At the PBE0-D3(BJ)//ωB97X-D3(BJ) level, the gas-phase dissociative electron attachment e⁻ + VCl3(NHMe) → VCl2(NHMe)⁻ + Cl (remark: not checked against measurements) shows a thermodynamic threshold energy at 0 K of 1.55 eV.
According to r2SCAN on rescaled PBEsol geometries, an isolated 4.07 nm thick (111) slab of Pt (Fm-3m, No. 225) (18-layer slab at 300 K, current in the [10-1] direction) (remark: not checked against measurements) has a ballistic-limit G/W of 94.1 G₀/nm, a Sharvin conductance per unit cross section GSh/A of 1.78 ×10¹⁵ S/m², a conductance per unit cross section relative to bulk in the ballistic limit of 0.875 and a conductivity relative to bulk at the same constant relaxation time of 0.732.
At the rev-vdW-DF2//r2SCAN+rVV10 level, the etch step (*O)SiF3 + *Si-F → *O-*Si + SiF4(g) (SiF4 leaving, with a neighbour's F; once the site has reacted with 2 HF) on α-cristobalite SiO2(101) with 4.9 F per nm² (1.63 nm² cell) (remark: r2SCAN+rVV10 missed its lab check on desorption) shows a reaction energy including product desorption of 2.77 eV and a ΔE_des of the gaseous product of 0.23 eV.
At the r2SCAN+rVV10 level, TiBr4 adsorbed on bare CoSi2(111), ending in a Si-Co-Si trilayer (coverage 0.91 per nm², intact) (remark: not checked against measurements; partly dissociated, with a bond stretched by over 18%; at best metastable, as a reacted form is lower in r2SCAN+rVV10) shows an adsorbate binding energy Eb (more negative = stronger binding) of -1.45 eV.
According to PBE0-D3(BJ)/SMD//B3LYP-D4, the aqueous cleavage of the Sb-O bond of Sb(OH)2-OSb(OH)2 (a cluster model of the native oxide of a III-V compound of Sb) by HF (3 added explicit waters, c(etchant) = 1 mol/L, along the associative path) (remark: this method missed its lab check) has a Gibbs free energy barrier at 25 °C (largest rise from the reactants or any preceding minimum, including off-path minima) of 35.6 kJ mol⁻¹ and a log10 of the Eyring rate constant per bond (s⁻¹) at 25 °C and 1 M etchant of 6.6.
At the PBEsol + Boltzmann transport with a constant mean free path level, Ir₂Bi₂O₇ (Fd-3m, No. 227) (geometry optimized at the r²SCAN level) (remark: not checked against measurements) shows a relative resistivity change in a transverse magnetic field (orbital effect, averaged over three axes, B times mean free path of 100 T nm) of 1.5 %, a relative resistivity change in a transverse magnetic field (orbital effect, averaged over three axes, B times mean free path of 1000 T nm) of 20 %, a three-axis-averaged longitudinal orbital magnetoresistance at Bλ = 100 T·nm of 0.42 % and a three-axis-averaged longitudinal orbital magnetoresistance at Bλ = 1000 T·nm of 9.3 %.
At the scalar-relativistic r2SCAN level, an isolated system of one neutral titanium atom and one neutral hafnium atom (energies in the center-of-mass system, collision at zero impact parameter, lowest state found) (remark: not checked against measurements) shows a r_min at 300 eV of 0.834 Å, a r_min at 1000 eV of 0.614 Å and a r_min at 3000 eV of 0.4406 Å.
According to r2SCAN + T-matrix and Boltzmann transport, Zn replacing C in 3C-SiC (1E20 defects/cm3 of charge +4, Zn shifted off its lattice site (interstitial-like, adjacent vacancy), phonon scattering by carriers not included) (remark: this method missed its lab check on dopants that give free carriers; may not be converged in the phonon mesh) has a lattice thermal conductivity at room temperature with defect scattering from the mass difference only of 252 W/m-K.